Simulation summary

Calculations on YPdGa (P-62m, No. 189) with r²SCAN yield a shortest Pd–Ga bond length of 2.65 Å and a shortest Y–Pd bond length of 2.92 Å.

Calculations on ZrMoSi (I4/mmm, No. 139) with r²SCAN yield a shortest Mo–Si bond length of 2.67 Å and a shortest Zr–Si bond length of 2.75 Å.

With r²SCAN, we obtain for Sc6ZnTe2 (P-62m, No. 189) a shortest Sc–Zn bond length of 2.71 Å and a shortest Sc–Te bond length of 2.98 Å.

With r²SCAN, we obtain for TlPu2F8 (C2/m, No. 12) a shortest Pu–F bond length of 2.30 Å and a shortest Tl–F bond length of 2.87 Å.